Crystal & Symmetry & System & Theory & Density of states within about 0.2 eV of the Fermi level [states/eV per atom] \\
\hline
In2PSb & P21/m & (001) surface, 10.8 Å film & r2SCAN meta-GGA & 0.362 \\
PdAgSn2 & - & (11-20) film, about 10 Å thick, with Sb for the outermost Sn & r2SCAN meta-GGA & 0.353 \\